Computed values

HoAl3 (space group Pm-3m) / r²SCAN / mean Ho Bader volume 16.6 Å³ / mean Al Bader volume 19.5 Å³
Ac2ZnTiO6 (space group P4mm) / r²SCAN / hole effective mass in the ab plane 1.1 m₀ / hole mass parallel to the c-axis 0.96 m₀
Ge(PO4)(OH) (space group P2_1/c) / HSE06 / computed smallest direct gap 5.64 eV / computed Eg^SOC 5.64 eV
Ag2AuIn (space group I4/mmm) / r²SCAN / 4d-projected electron count per Ag site in the occupied bands 9.8 / barycentre of the filled part of the Ag 4d band referenced to the Fermi energy -5.01 eV / 5d-projected electron count per Au site in the occupied bands 9.7 / barycentre of the filled part of the Au 5d band referenced to the Fermi energy -4.81 eV / 5s-projected electron count per In site in the occupied bands 1.4 / barycentre of the filled part of the In 5s band referenced to the Fermi energy -5.97 eV
La4Sn2Si (space group C2/m) / r²SCAN / 5p-projected electron count per Sn site in the occupied bands 2.9 / barycentre of the filled part of the Sn 5p band referenced to the Fermi energy -1.70 eV / 3p-projected electron count per Si site in the occupied bands 2.9 / barycentre of the filled part of the Si 3p band referenced to the Fermi energy -1.60 eV
Mg5ZnIn6 (space group Immm) / r²SCAN / unscreened Drude plasma frequency ħω_p 8.45 eV / smallest principal value of unscreened ħω_p 7.76 eV / lowest plasmon energy 11.50 eV / quasi-static Q_LSPR (−ε1/ε2) at 633 nm 1.3 / solar absorptance of an opaque sample 15 % / daylight transmittance of a 10 nm film 13 %
YSc2RhIn3Ge2 (space group Amm2) / r²SCAN / N_4p(EF) of Ge in states/(eV·Ge atom) 0.066
La3Ga2Al3 (space group Cmcm) / r²SCAN / shortest Ga–Al bond length 2.53 Å / shortest La–Al bond length 3.19 Å / shortest La–Ga bond length 3.25 Å
Pb4PoS3 (space group Amm2) / r²SCAN+rVV10 / electron DOS mass mde 0.22 m₀ / conduction band effective density of states Nc at 300 K 2.5e+18 cm⁻³ / energy separation to the next conduction band 0.15 eV / hole effective mass mp* 0.18 m₀ / valence-band density-of-states effective mass 0.29 m₀ / valence band effective density of states Nv at 300 K 4e+18 cm⁻³
C10H5ClO3 (space group P-1) / r²SCAN+SOC / VB spin splitting 0.00 meV / k-linear spin-splitting coefficient of the valence band 0.00 eV Å / conduction-band spin splitting 0.00 meV / conduction-band spin-splitting coefficient α 0.00 eV Å
AuIrS2 (space group P6_3/mmc) / r²SCAN / electron DOS mass mde 1.5 m₀ / conduction band effective density of states Nc at 300 K 4.4e+19 cm⁻³ / energy separation to the next conduction band 1.04 eV / hole effective mass mp* 0.70 m₀ / valence-band density-of-states effective mass 3.0 m₀ / valence band effective density of states Nv at 300 K 1.3e+20 cm⁻³
CaGe2Br6 (space group C2/m) / r²SCAN+rVV10 shifted to the HSE06 gap / E_onset (direct absorption, α = 1/μm) 3.43 eV / computed absorption threshold measured from the band-gap energy 0.13 eV / E_onset (direct absorption, α = 10/μm) 3.98 eV / α at 589 nm (direct transitions only) 0.00 per μm / maximum theoretical PV efficiency for a 0.5-micrometer-thick absorber (direct absorption only) 1.4 %
MgIrSn (space group F-43m) / r²SCAN / real part of the dielectric function at 633 nm -8.9 / imaginary dielectric function ε2(633 nm) 13
Ca2IrPt3Ga4 (space group P-4m2) / r²SCAN / energy width ΔE of the hyperbolic window 0.00 eV / average imaginary part of the interband relative permittivity (800–2500 nm) 44
CoNi7Si8 (space group P-1) / r²SCAN / C11 339 GPa / C12 44.5 GPa / C13 168 GPa / C22 341 GPa / C23 170 GPa / C33 234 GPa
Nb2MoRh (space group P4/mmm) / r²SCAN / mean atomic volume 16.3 Å3/atom
Ca(OH)2 (space group P-3m1) / r²SCAN+rVV10 / avg. Bader charge (Ca) 1.62 e / avg. Bader charge (O) -1.37 e / avg. Bader charge (H) 0.56 e
Cs2Ga2O(BO3)2 (space group P21/c) / r²SCAN / ΔE(VB1–VB2) 0.00 eV
Mo4ZnGaC2 (space group P-6m2) / r²SCAN / mean Mo Bader volume 14.0 Å³ / mean Zn Bader volume 15.5 Å³ / mean Ga Bader volume 15.9 Å³ / mean C Bader volume 9.1 Å³
C16H13BrO2S (space group P-1) / r²SCAN+rVV10 / 3p-projected electron count per S site in the occupied bands 2.8 / S 3p-band center vs. VBM (occupied states) -5.27 eV / 4p-projected electron count per Br site in the occupied bands 5.0 / Br 4p-band center vs. VBM (occupied states) -2.71 eV
ScZnGa5 (space group P4/mmm) / r²SCAN / heat of formation -0.21 eV/atom
Y2Pt8As (space group Amm2) / r²SCAN / 4d-projected electron count per Y site in the occupied bands 1.9 / barycentre of the filled part of the Y 4d band referenced to the Fermi energy -3.24 eV / 5d-projected electron count per Pt site in the occupied bands 8.9 / barycentre of the filled part of the Pt 5d band referenced to the Fermi energy -3.55 eV / 4s-projected electron count per As site in the occupied bands 1.6 / barycentre of the filled part of the As 4s band referenced to the Fermi energy -12.72 eV
Ca3Ag5F12 (space group P-62m) / r²SCAN / electronic density of states at the Fermi level N(EF) 0.22 per eV per atom
La2PdSn3 (space group Pmm2) / r²SCAN / 5s-projected electron count per Sn site in the occupied bands 1.3 / barycentre of the filled part of the Sn 5s band referenced to the Fermi energy -7.81 eV / 5p-projected electron count per Sn site in the occupied bands 2.8 / barycentre of the filled part of the Sn 5p band referenced to the Fermi energy -2.66 eV
Cr2SeSCl2 (space group Pmm2) / r²SCAN+rVV10 / E_above_hull 24 meV/atom / E_coh per atom 3.87 eV/atom / volumetric mass density 3.83 g/cc
C8H7BrO3 (space group C2/c) / r²SCAN+rVV10 / mean atomic volume 10.4 Å3/atom
Cs2MnAuS4 (space group Amm2) / r²SCAN+rVV10 / hole mass along the a-axis 2.3 m₀ / hole mass along the b-axis 2.8 m₀
BaSrZnAl (space group R3m) / r²SCAN+rVV10 / product of resistivity and electron mean free path along the least favourable axis 65.8 ×10⁻¹⁶ Ω m² / degree of spin polarization of the current -15 %
WMo14Al (space group P4/mmm) / r²SCAN / heat of formation -0.02 eV/atom
SrCu(CO3)2 (space group P-1) / r²SCAN+U / opposite-spin valence band edge below the VBM 0.20 eV / fully spin-polarised energy range at the bottom of the conduction band 3.14 eV
LaNi2Sn (space group Pnma) / r²SCAN / 450 nm reflectance 48 % / 550 nm reflectance 53 % / 633 nm reflectance 56 % / 650 nm reflectance 56 %
Ba6In2N (space group Fm-3m) / r²SCAN / C11 28.1 GPa / C12 16.2 GPa / C44 14.7 GPa